r²SCAN-D4//PBE0-D3(BJ) run on the gas-phase reaction Ga(OMe)3 + HF → GaF(OMe)2 + MeOH (remark: not checked against measurements) finished: molar enthalpy of reaction, Δ_rH_m, at 298 K = -30.2 kJ/mol
B2GP-PLYP-D3(BJ)//ωB97X-D3(BJ) run on gas-phase DEA process e⁻ + Ni(NH2) → Ni + NH2⁻ (remark: not checked against measurements; the double hybrid and the other functionals disagree; spin-contaminated; an electronic state is unsure) finished: thermodynamic energy threshold E_thr at 0 K = 1.13 eV
r2SCAN run on layered hexagonal AlN (layers constrained to be planar) with 8.33% of the cations replaced by B atoms that fill adjacent basal planes one after another, unstrained Al44B4N48 supercell (remark: not checked against measurements) finished: total energy relative to the wurtzite structure = 296.5 meV per formula unit
RPBE//r²SCAN+rVV10 run on fluorinated (-111) surface of monoclinic HfO2 with 18.3 F atoms per nm², reaction HfCl3* + F* → Hf vacancy + HfFCl3(g) at a top Hf atom (originally bonded to already come out onto the surface, 6.3 Å from its site, and has 6 F), 1.31 nm² cell of a rebuilt version of the surface (remark: not checked against measurements; the surface has many rebuilt forms, and lower ones may exist; the surface is metastable, as it has a lower form) finished: E_des of the etch product = 0.71 eV
r²SCAN on r²SCAN+rVV10 geometries run on polar o-phase (Pca21) ZrO2 (001) film with 6 layers of metal ions and vacuum on both sides, polar axis [001], 4 H2O added to each side of the 27 Å² surface cell, positive and negative refer to the as-cut polarization (remark: the same calculation in r2SCAN+rVV10 missed its lab check; the film left that phase as it relaxed, and what it became depends on the search; rough, as the bare film leaves this phase) finished: binding energy per adsorbed H2O relative to the pristine film (negative for favorable binding) = -1.072 eV
transition-state theory on ωB97M-V//r²SCAN+rVV10 run on amorphous Al2O3 surface bearing 7.2 OH groups per nm², reaction OH* + BuCCH → C6H9* + H2O (BuCCH = 1-hexyne), supercell area 1.11 nm², p_gas = 10 Pa (remark: r2SCAN+rVV10 missed its lab check on sticking probabilities; includes a surface proton's move; one patch of a glass that a learned potential made; the slab has a lower form) finished: Arrhenius activation energy referenced to the adsorbed state at 250 °C = 1.21 eV, log10 of the first-order rate constant for reaction of the adsorbed species, in s⁻¹, at 250 °C = -0.5
r²SCAN+rVV10 run on tetragonal (P42/nmc) ZrO2 with Ga on 6.25% of the cation sites and compensating vacancies on 1.56% of the O sites, clamped to the polar phase's (001) plane at -1% biaxial strain, in its own lowest orientation, one quasi-random Zr30Ga2O63 cell finished: Ga effective coordination number = 4.0, mean bond length around Ga = 1.887 Å, Zr effective coordination number = 6.5, mean bond length around Zr = 2.142 Å, O effective coordination number = 3.2, mean bond length around O = 2.124 Å
transition-state theory on r²SCAN+rVV10 run on amorphous HfO2 surface bearing 6.7 OH groups per nm², reaction Hf(NMe2)4 → HfC8H24N4(H)* (in which the surface's O-H bond parts, with what it took from the surface in brackets; Hf(NMe2)4 = tetrakis(dimethylamido)hafnium) at a full inhibitor layer of chlorotrimethylsilane (bound by SiMe3Cl + H* → SiC3H9* + HCl; 2.5 per nm²), supercell area 1.19 nm², p_gas = 10 Pa (remark: not checked against measurements; a product has no bond to the surface, and might desorb; one patch of a glass that a learned potential made; the product can fall back, so it assumes a further step that takes 1 s; with estimated vibrations) finished: lg(r_net / s⁻¹) per site, competing pathways excluded, T = 150 °C = -14.0, lg(r_net / s⁻¹) per site, competing pathways excluded, T = 250 °C = -15.3, lg(r_net / s⁻¹) per site, competing pathways excluded, T = 350 °C = -16.2
RPBE-D3//r²SCAN+rVV10 run on H2O/a-InGaZnO4, clean amorphous surface, coverage 0.86 per nm², reacted: split into OH (on Ga and In) and H (on O), 1 O-H bond opened (remark: not checked against measurements; one small patch, and a learned potential made the glass; other products may be lower) finished: E_ads for reactive adsorption from the gas phase (negative if exothermic) = -0.78 eV
RPBE//rev-vdW-DF2 run on the reaction Hf(HN(CH3)2)(N(CH3)2)2(NH)* → Hf(N(CH3)2)2(NH)* + HN(CH3)2* on Hf/N-terminated HfN(100) (remark: the program warned about an electronic state) finished: forward barrier Ea,fwd, referenced to the adsorbed reactant = 1.29 eV
r²SCAN+rVV10 run on clean (2×1)-reconstructed Si0.75Ge0.25(001) under −1.0% epitaxial strain, matched to Si, reaction SiH2Cl2(g) → SiHCl2* + H* (dissociative adsorption; SiHCl2 goes to the Ge atom and H to the Si atom) at the two atoms of one dimer (bare Si and bare Ge), 2.36 nm² slab cell (remark: one random arrangement of the alloy) finished: TS distance between the Si and Ge atoms that become bonded = 2.95 Å, TS distance between the H and Si atoms that become bonded = 1.65 Å, R(Si-H) in the transition-state geometry, bond broken = 1.65 Å, lower bound on the TS imaginary frequency = 136 1/cm
LAK on r²SCAN geometries run on In-Ga-Zn oxide (amorphous, 1:1:4 metal atomic ratio), O atom (bonded to 1 In and 3 Zn; 3.86 Å from the defect) at interstitial H (charge -1; as a hydroxyl; nearest metals Ga at 2.5 Å, In at 2.5 Å, In at 2.6 Å, In at 2.7 Å and Zn at 2.8 Å) (remark: such values missed their lab check; a learned potential made the glass; it may ionize in a larger cell; metals trap two of the electrons, and in HSE06 such forms are almost never as stable as charge +1; includes a lasting rearrangement of the glass) finished: ¹⁷O quadrupole coupling constant (C_Q) = 2.26 MHz
r²SCAN-D4//ωB97X-D3(BJ) run on gaseous SiPh⁻, triplet, anion of: phenylsilicon (remark: the singlet is spin-contaminated, so the true gap is probably about twice this) finished: ΔE(triplet → singlet) excluding zero-point energy = 0.14 eV
ωB97M-V//ωB97X-D3(BJ) run on gas-phase dissociation WO(OMe)⁻ → WO + OCH3⁻ (remark: not checked against measurements; a ground state's spin is unsure) finished: dissociation energy D_0 = 4.33 eV
PBEsol run on Ta3 cluster adsorbed on monolayer WS2, lowest-energy structure found, unreacted with the surface (remark: the same calculation in r2SCAN+rVV10 missed its lab check; rests on an intact structure that is metastable against reacting with the surface) finished: Eb/n relative to isolated adatoms (positive = attractive) = 2.67 eV, energy per metal atom referenced to the bulk phase of the metal = 3.48 eV, average binding energy per atom of the supported cluster, free-atom reference (positive = bound) = 5.45 eV
LC-ωPBE-D3(BJ)/SMD//B3LYP-D4 with no outer waters run on the aqueous conversion of [Ni(H3SiO4)2(H2O)4] (octahedral, triplet, ligand bound by 1 O and 1 OH, protonated at O ×5 and coordinated O) to [Ni(H3SiO4)2(H2O)3] (octahedral, triplet, ligand bound by 2 O and 1 OH, protonated at O ×5 and coordinated O), balanced by liquid water; ligand, in any protonation state: silicate (remark: not checked against measurements) finished: standard Gibbs energy difference (products − reactants) at 25 °C = 5.6 kJ/mol
ωB97M-V/C-PCM//B3LYP-D4 run on Si–Si bond scission by OH⁻ in water for the silicon model cluster SiH(SiH3)2–SiH3, microsolvated by 3 extra waters, 1 mol/L etchant, associative route (remark: this method missed its lab check) finished: Gibbs free energy of activation ΔG‡ at 25 °C for the greatest climb from the reactants or any previously reached minimum = 57.4 kJ/mol, log10 of the pseudo-first-order Eyring rate constant per bond in s⁻¹ at 25 °C and 1 mol/L etchant = 2.7
transition-state theory on rev-vdW-DF2//r²SCAN+rVV10 (no better than guessing on published processes) run on bare Ru(0001) versus methylated amorphous SiO2 (a model of SiOCH), with 2.8 Si-CH3 and 1.4 OH per nm², initial uptake of bis(ethylcyclopentadienyl)ruthenium after the inhibitor 1,3-dimethylimidazol-2-ylidene (100 Pa; a full layer wherever it stays), precursor at 10 Pa (remark: this method missed its lab check on sticking probabilities; first steps on ideal surfaces, not a film's selectivity; one patch of a glass that a learned potential made; the limits are for a further step that takes 1 s or no time; the slab may have a lower form; this approach missed its lab check on selectivity; uptake on Ru(0001) is rough; uptake on SiOCH may be too high) finished: lower bound on the uptake rate on Ru(0001) relative to that on SiOCH at 150 °C, as log10 = -12.5, upper bound of log_10(r_Ru(0001)/r_SiOCH), r = uptake rate, at 150 °C = -9.6
HSE06 on r²SCAN geometries run on interstitially incorporated Ru in amorphous ZrO2, charge q = +2, average of all cells (remark: not checked against measurements; a learned potential made the glass; an electronic state is unsure; a lower path may be missing) finished: effective migration barrier over 10 Å, measured from the lowest site = 3.80 eV
r²SCAN-D4//ωB97X-D3(BJ) run on gas-phase DEA reaction BCl(PH3) + e⁻ → B(PH3)⁻ + Cl (remark: not checked against measurements; a ground state's spin is unsure; the neutral has a lower form) finished: thermodynamic energy threshold E_thr at 0 K = 3.63 eV
r²SCAN+rVV10 run on benzaldehyde adsorbed on amorphous SiO2 with 4.1 Si-CH3 per nm², molecularly adsorbed at 0.69 per nm² (remark: not checked against measurements; one small patch, and a learned potential made the glass; at best metastable, as a reacted form is lower in r2SCAN+rVV10) finished: adsorption energy, defined as E(adsorbate/surface) − E(surface) − E(free adsorbate) = -0.75 eV
r²SCAN with semicore states run on In-Ga-Zn oxide (amorphous, 10:1:1 metal atomic ratio), O atom (bonded to 4 In at 2.15 to 2.33 Å), non-defective cell, melt-quench realization 4 (remark: such values missed their lab check; a learned potential made the glass) finished: ¹⁷O quadrupole coupling constant (C_Q) = -2.18 MHz
PBE0-D3(BJ)//ωB97X-D3(BJ) run on gaseous CHBr3, name: tribromomethane (remark: not checked against measurements) finished: adiabatic ionization energy (rearranged cation) = 9.93 eV, adiabatic electron affinity = 1.17 eV, vertical detachment energy of the anion = 2.77 eV
scalar-relativistic r²SCAN run on single gas-phase pair of neutral As and In atoms, for the lowest-energy unrestricted determinant found finished: total spin squared ⟨S²⟩ at an interatomic distance of 0.7 Å = 0.73, total spin squared ⟨S²⟩ at an interatomic distance of 0.8 Å = 0.00, total spin squared ⟨S²⟩ at an interatomic distance of 0.9 Å = 0.00, total spin squared ⟨S²⟩ at an interatomic distance of 1 Å = 0.00, total spin squared ⟨S²⟩ at an interatomic distance of 1.1 Å = 0.00, total spin squared ⟨S²⟩ at an interatomic distance of 1.2 Å = 0.00
scalar-relativistic r²SCAN run on single gas-phase pair of neutral He and Au atoms, for the lowest-energy unrestricted determinant found finished: total spin squared ⟨S²⟩ at an interatomic distance of 0.8 Å = 0.75, total spin squared ⟨S²⟩ at an interatomic distance of 0.9 Å = 0.75, total spin squared ⟨S²⟩ at an interatomic distance of 1 Å = 0.75, total spin squared ⟨S²⟩ at an interatomic distance of 1.1 Å = 0.75, total spin squared ⟨S²⟩ at an interatomic distance of 1.2 Å = 0.76, total spin squared ⟨S²⟩ at an interatomic distance of 1.3 Å = 0.76
B3LYP-D4/C-PCM with no outer waters run on aqueous NH2OH, singlet, protonated at O on N; ligand, in any protonation state: hydroxylamine finished: harmonic wavenumber of the highest-frequency mode = 3778 1/cm
binary-encounter-Bethe (BEB) theory on Hartree-Fock orbitals with an ωB97M-V threshold run on gaseous Cu(OH)(dmap), name: (1-dimethylamino-2-propoxo)(hydroxo)copper (remark: not checked against measurements; Hartree-Fock's electronic state may differ from DFT's) finished: electron-impact ionization rate constant (Maxwellian EEDF, Te = 2 eV) = 3.7e-16 m³/s, electron-impact ionization rate constant (Maxwellian EEDF, Te = 3 eV) = 2.9e-15 m³/s, electron-impact ionization rate constant (Maxwellian EEDF, Te = 5 eV) = 2e-14 m³/s, electron-impact ionization rate constant (Maxwellian EEDF, Te = 10 eV) = 1.2e-13 m³/s
detailed balance with unit sticking on r²SCAN+rVV10//rev-vdW-DF2 run on HMe-amd adsorbed on Al/Ir-terminated IrAl(110), HMe-amd: N,N'-dimethylacetamidine (remark: the same calculation in rev-vdW-DF2 missed its lab check on binding energies) finished: log10 of the desorption rate constant in s⁻¹ at 200 °C = 1.5, log10 of the desorption rate constant in s⁻¹ at 300 °C = 4.8, log10 of the desorption rate constant in s⁻¹ at 400 °C = 7.0
ωB97M-V/SMD//B3LYP-D4 run on second transition state in the aqueous oxidation of the Si-H bond of Si(GeH3)(SiH3)(OH)-H (a cluster model of SiGe) by H2O2, 3 further explicit waters, etchant at 1 mol/L, multistep oxidation; at this point: H-O forms, Si-H breaks, O-O breaks and H transfer finished: Si–H(leaving group) Wiberg bond index = 0.57, intrinsic atomic orbital (IAO) charge on the Si center = 0.89 e, IAO charge on the leaving H = -0.19 e
r²SCAN+rVV10 run on Si(100)-(2×1), with one F on each dimer atom, etch step (*Ge)2(*SiF)SiF + HF(g) → (*Ge)2SiF2 + *SiHF (HF breaking the Si-Si dimer bond; Ge in place of two of the site's Si neighbours), 1.18 nm² cell (remark: not checked against measurements) finished: adsorption energy of the reactant in the initial state, negative when bound = -0.35 eV, ΔE from the separated reactants to the product = -1.70 eV
HSE06 run on amorphous HfO2 film on amorphous Al2O3, Hf atom (bonded to 7 O at 2.03 to 2.40 Å; 0.6 Å into the amorphous HfO2 from the interface) in a stack (remark: one small model of the interface) finished: hafnium partial atomic charge (IAO scheme, ground state) = 1.58 e
r²SCAN+rVV10 run on W cluster with 4 atoms on Ru(0001), lowest-energy structure found, unreacted with the surface (remark: this method missed its lab check) finished: Eb/n relative to isolated adatoms (positive = attractive) = 0.00 eV, reaction energy for cluster(N) → cluster(N−1) + isolated adatom, all adsorbed = 0.04 eV, energy per metal atom referenced to the bulk phase of the metal = 1.52 eV, average binding energy per atom of the supported cluster, free-atom reference (positive = bound) = 6.83 eV, dissociation energy into adsorbed 2-atom and 2-atom clusters = 0.49 eV